Simulation summary

Isopropoxodimethylaluminium adsorbed on a full inhibitor layer of acetic acid (bound by AcOH + OH* → C2H3O2* + H2O; 3.4 per nm²) on a-SiO2 slab with 4.1 surface OH per nm² (1.45 nm² cell) was studied in transition-state theory on r2SCAN+rVV10 (remark: not checked against measurements; one patch of a glass that a learned potential made; the slab has a lower form; with estimated vibrations), where its kB T² d ln k_des/dT for molecular desorption at 250 °C equals 1.38 eV, its log10(A_des / s⁻¹) for molecular desorption at 250 °C equals 20.6, its 150 °C rate constant for desorption as the intact molecule, as log10(k/s⁻¹) equals 4.2, its 250 °C rate constant for desorption as the intact molecule, as log10(k/s⁻¹) equals 7.3 and its 350 °C rate constant for desorption as the intact molecule, as log10(k/s⁻¹) equals 9.4. Within transition-state theory on r2SCAN+rVV10, Mo(C6H6)2 adsorbed on a full inhibitor layer of aniline (bound by aniline → C6H6N* + ½ H2; 2.6 per nm²) on pristine Mo(110) (1.54 nm² cell) (remark: not checked against measurements; a structure isn't fully relaxed; with estimated vibrations) is found to have a kB T² d ln k_des/dT for molecular desorption at 250 °C of 0.54 eV, a log10(A_des / s⁻¹) for molecular desorption at 250 °C of 16.4, a 150 °C rate constant for desorption as the intact molecule, as log10(k/s⁻¹) of 10.0, a 250 °C rate constant for desorption as the intact molecule, as log10(k/s⁻¹) of 11.3 and a 350 °C rate constant for desorption as the intact molecule, as log10(k/s⁻¹) of 12.1. Tetrakis(dimethylamido)zirconium adsorbed on a full inhibitor layer of acetylacetone (enol) (bound by Hacac → C5H7O2* + ½ H2; 2.7 per nm²) on pristine W(110) (1.48 nm² cell) was studied in transition-state theory on r2SCAN+rVV10 (remark: not checked against measurements; with estimated vibrations), where its kB T² d ln k_des/dT for molecular desorption at 250 °C equals 0.67 eV, its log10(A_des / s⁻¹) for molecular desorption at 250 °C equals 19.0, its 150 °C rate constant for desorption as the intact molecule, as log10(k/s⁻¹) equals 10.9 and its 250 °C rate constant for desorption as the intact molecule, as log10(k/s⁻¹) equals 12.5. Within transition-state theory on r2SCAN+rVV10, tetrakis(dimethylamido)hafnium adsorbed on a full inhibitor layer of benzotriazole (bound by benzotriazole + NH2* → C6H4N3* + NH3; 3.4 per nm²), less one molecule per cell, on NH2/NH-terminated amorphous Si3N4 (4.3 NH2/nm², 4.3 NH/nm²) (1.16 nm² cell) (remark: not checked against measurements; one patch of a glass that a learned potential made; the slab has a lower form; with estimated vibrations) is found to have a kB T² d ln k_des/dT for molecular desorption at 250 °C of 0.94 eV, a log10(A_des / s⁻¹) for molecular desorption at 250 °C of 19.1, a 150 °C rate constant for desorption as the intact molecule, as log10(k/s⁻¹) of 7.9, a 250 °C rate constant for desorption as the intact molecule, as log10(k/s⁻¹) of 10.1 and a 350 °C rate constant for desorption as the intact molecule, as log10(k/s⁻¹) of 11.5.